Simulation summary

Within harmonic transition-state theory on RPBE//rev-vdW-DF2, the reaction Ru(acac)3* → Ru(CH3C(O)CHC(CH2)O)(acac)2* + H* on Ru(0001) precovered with 12.6 Si per nm² (1.59 nm² cell, acac: acetylacetonate) (remark: the layer has a lower arrangement that the search missed; the barrier may be far too high, as the path may not begin at the reactant's lowest pose; the surface itself rearranges; the layer rearranges into a lower form than its reference; the search may have missed a lower arrangement of the layer; only an estimate, as no saddle converged; may be too fast, as any rise to the separated fragments isn't counted) is found to have a log10 of the reactive sticking probability at 300 °C of -24.7.
Cl in place of one Ti atom 2.8 Å below the Si/Ti-terminated C54-TiSi2(131) surface (axes a < b < c, Cl relaxes off the site) was studied in RPBE on rescaled rev-vdW-DF2 geometries (remark: the same calculation in rev-vdW-DF2 missed its lab check on pure metals; metastable, as a structure with a displaced host atom lies over 1 eV lower), where its Cl-for-Ti substitutional energy with μ(Cl) = E(HCl, gas) − ½E(H2, gas) and μ(Ti) = E(solid Ti) per atom equals 5.36 eV.
Within r2SCAN+rVV10, a surface Mo atom (bonded to H and 10 Mo; 0.1 Å above the adsorbate-free surface's top heavy atom) beside intact adsorbed acetylacetone (enol) on bare Mo(110) (coverage 0.89 per nm²) is found to have a length of the Mo–H bond of 2.12 angstrom, a smallest bond length d(Mo–Mo) of 2.68 angstrom and a Mo-Mo bond length (max) of 3.14 angstrom.
the Al-terminated θ-CuAl2(110) / 4 atomic planes of Mo2N (fcc metal with ordered N in half of its octahedral holes)(001) / Al-terminated θ-CuAl2(110) junction (listed from the bottom up, matched at 5:6:5 surface cells, strained by up to 3.2%, each crystal's close-packed rows turned from the last one's by 16° then 16°) was studied in r2SCAN + Landauer transport (remark: this method missed its lab check on sharp joins of pure metals; an idealized interface; may not be converged; a lower structure may exist), where its RA product equals 3.42 fΩ m², its mean electron reflection probability equals 75.3 % and its Landauer conductance per unit area equals 0.2203 ×10¹⁵ S/m².
Within HSE06 on r2SCAN geometries, an In atom (neighbours O at 2.13, 2.16, 2.18, 2.18 and 2.22 Å; nearest metal Ga at 3.10 Å; 2.36 Å from the defect) at an O vacancy (charge +1; the missing O was bonded to 3 In; nearest metals In at 1.8 Å, In at 2.3 Å, In at 2.4 Å, Ga at 2.9 Å and Ga at 3.5 Å) in InGaZnO4 quenched into the amorphous state at 3 K ps⁻¹ (remark: a learned potential made the glass; it may ionize in a larger cell; this form is never the stable one in HSE06) is found to have a s-orbital spin population in the atom's PAW sphere of 0.008 electrons, an atomic p spin population (PAW sphere) of 0.004 electrons and an atomic d spin population ρd within the PAW radius of 0.002 electrons.
Within transition-state theory on r2SCAN+rVV10 (no better than guessing on published processes), the initial uptake of HfCl4 after the inhibitor pyrrole (100 Pa; a full layer wherever it stays) on bare Cu(111) versus amorphous HfO2 with 6.7 OH per nm² (precursor at 10 Pa) (remark: this method missed its lab check on sticking probabilities; first steps on ideal surfaces, not a film's selectivity; one patch of a glass that a learned potential made; this approach missed its lab check on selectivity; uptake on Cu(111) is rough; uptake on HfO2 is rough) is found to have a decadic logarithm of the uptake rate ratio r(Cu(111))/r(HfO2) at 150 °C of 0.0.
perovskite SrTiO3:Ba (3 Ba_Sr per 4 f.u.) (lowest arrangement found, (111) film clamped to the lattice of SrRuO3, space group Pm, pseudocubic axes a ≤ b ≤ c) was studied in PBEsol (remark: not checked against measurements; for one orientation of the dopants; omits the quantum motion that keeps real SrTiO3 non-polar; includes local shifts around the defects), where its average polar shift of Ti in the a direction equals 0.071 angstrom, its mean polar off-centring of titanium along the b axis equals 0.074 angstrom and its average Ti polar off-centering along c equals 0.074 angstrom.
Within ωB97M-V//ωB97X-D3(BJ), gaseous Nb(NtBu)Br⁺ (cation of: bromo(tert-butylimido)niobium) is found to have a multiplicity of the electronic ground state of 2.
Within RPBE//rev-vdW-DF2, the reaction C2H6* → 2 CH3* on Si-terminated hexagonal MoSi2(10-11) (remark: not checked against measurements) is found to have a reaction energy with each species adsorbed separately of -0.31 eV.
Within LAK on r2SCAN geometries, an O atom (bonded to 1 In and 3 Zn; 2.65 Å from the defect) at an O vacancy holding one H (charge +1; as H on metal; the missing O was bonded to 2 In and 2 Zn; nearest metals Zn at 2.2 Å, In at 2.2 Å, Zn at 2.6 Å, Zn at 2.6 Å and In at 2.7 Å) in amorphous In-Ga-Zn-O (In:Ga:Zn = 5:1:6) (remark: such values missed their lab check; a learned potential made the glass) is found to have a ¹⁷O C_Q of -2.40 MHz.
The reaction Si-F + H2 → Si-H + HF of one molecule with one Si-F bond in F-doped silicon oxide (SiOF) with 7 at.% F (amorphous Si36F8O68 model) (at one 1.58 Å bond picked as typical, with the attacked Si bonded to F at 1.58, O at 1.61, O at 1.61 and O at 1.61 Å, and the leaving F to 1 Si, before the molecule comes) was studied in r2SCAN+rVV10 (remark: the glass is a bond-switching model), where its Bader effective charge of the Si being attacked equals 3.28 e and its Bader charge of the leaving fluorine equals -0.84 e.
an extra Li atom in amorphous SiO2 of low density (charge +1, mean over cells' lowest sites) was studied in r2SCAN (remark: this method missed its lab check; the glass is a bond-switching model), where its shortest Li–X distance (X = any atom) equals 2.00 angstrom.
Within r2SCAN-D4//ωB97X-D3(BJ), dissociative electron capture by gaseous BH(PH3) to form the BH⁻ anion and neutral PH3 (remark: not checked against measurements) is found to have a minimum energy thermochemically required for the reaction at 0 K of 1.08 eV.
Within r2SCAN+rVV10 on rescaled rev-vdW-DF2 geometries, In in place of one W atom 4.4 Å below the W(110) surface (remark: the same calculation in rev-vdW-DF2 missed its lab check on pure metals) is found to have a ΔE for host + InH3(g) → host with In in place of one W + 3/2 H2(g) + W(s) of -0.18 eV.
Within rev-vdW-DF2//r2SCAN+rVV10, bis(ethylcyclopentadienyl)ruthenium adsorbed on a full inhibitor layer of acetic acid (bound by AcOH + OH* → C2H3O2* + H2O; 3.4 per nm²), less one molecule per cell, on amorphous SiO2 with 4.1 OH per nm² (1.45 nm² cell) (remark: not checked against measurements; one patch of a glass that a learned potential made; the slab has a lower form) is found to have a molecular adsorption energy (negative if bound) of -0.69 eV.
Within r2SCAN-D4//ωB97X-D3(BJ), the gas-phase reaction Ru(EtCp)(dmpd) + C6H5OH → Ru(OC6H5)(dmpd) + EtCpH (second reactant: a molecular model of a phenolic hydroxyl; surface modeled: an oxidised carbon mask, or a resist; EtCpH: 1-ethylcyclopentadiene, dmpd: 2,4-dimethylpentadienyl) (remark: not checked against measurements) is found to have an enthalpy of reaction at 298 K of 177.1 kJ/mol.